Calculated properties

Zr at the Σ11 (113)[1-10] symmetric tilt grain boundary in bcc Mo, most compressed Mo substitutional site, solute coverage 1/0.99 nm⁻² by DFT (r2SCAN) (remark: this method missed its lab check) -> dopant or impurity segregation energy, bulk Mo substitutional site as zero (negative if trapped) 0.58 eV